formula & space group & case & functional & surface energy σ [J m⁻²] \\
\hline
Fe2Ni5Ga & Fmmm & (111) surface & DFT (r2SCAN) & 2.3 \\
Ga$_2$PbI$_6$ (11-26) surface & R3, no. 146 & - & r2SCAN+rVV10 & 0.2 \\